DFT results

crystal & system & theory & remark & result \\
\hline
clean Cu(111) & Si atom (in C6H16NSi; bonded to 2 H and N, and to 3 Cu of the surface) of reacted SiH3(NiPr2) (split into C6H16NSi (on Cu) and H (on Cu)), coverage = 1.14/nm2 & r2SCAN ΔSCF on r2SCAN+rVV10 geometries & not checked against measurements; other products may be lower & ΔBE(Si 2p3/2) vs. Si bonded to 3 H and N in SiH$_{3}$(NiPr$_{2}$)(g) (adsorbate-free surface work function added) -1.54 eV; initial-state part of the Si 2p3/2 shift (relative to Si bonded to 3 H and N in gaseous SiH3(NiPr2), after adding the adsorbate-free surface's work function) 1.57 eV; final-state (screening) part of the Si 2p3/2 shift (relative to Si bonded to 3 H and N in gaseous SiH3(NiPr2), after adding the adsorbate-free surface's work function) -3.11 eV \\
isolated slab with 12 metal-atom layers built from bulk P21/c Hf$_{0.5}$Zr$_{0.5}$O$_{2}$ in the (110) orientation & Hf planes alternating with Zr planes, no capping or adsorbates & r2SCAN+rVV10 & not checked against measurements & effective coordination number CN_eff for cation plane 7, starting from the termination with the higher vacuum level 6.7; effective coordination number CN_eff for cation plane 8, starting from the termination with the higher vacuum level 6.7; effective coordination number CN_eff for cation plane 9, starting from the termination with the higher vacuum level 6.7; effective coordination number CN_eff for cation plane 10, starting from the termination with the higher vacuum level 6.7; effective coordination number CN_eff for cation plane 11, starting from the termination with the higher vacuum level 6.5; effective coordination number CN_eff for cation plane 12, starting from the termination with the higher vacuum level 5.3 \\